First-principles data

Compound & Theory & Frequency of the lowest Γ-point optical mode (negative values denote imaginary frequencies) [cm-1] \\
\hline
Mo$_{2}$AlC MAX phase & HSE & 81.03 \\